Simulation summary

We ran r2SCAN+rVV10 on Cu on Cd's site in Mg3CdTe4 (P-43m) (an ordered alloy) (remark: the spin is unsure) and found that its unpaired electrons (charge +1) is 2, its unpaired electrons (charge 0) is 1, its unpaired electrons (charge -1) is 0.0, its local moment on the Cu atom (charge +1, in its PAW sphere) is 0.38 μB and its local moment on the Cu atom (charge 0, in its PAW sphere) is 0.30 μB.

We ran DFT (r2SCAN) on a Cr$_{Al}$ center in luzonite-type AlAs$_{4}$Ga$_{3}$ (ordered phase of the alloy) and found that its unpaired electrons (charge +1) is 2, its unpaired electrons (charge 0) is 3, its unpaired electrons (charge -1) is 4, its unpaired electrons (charge -2) is 5, its local moment on the Cr atom (charge +1, in its PAW sphere) is 2.59 μB and its local moment on the Cr atom (charge 0, in its PAW sphere) is 2.91 μB.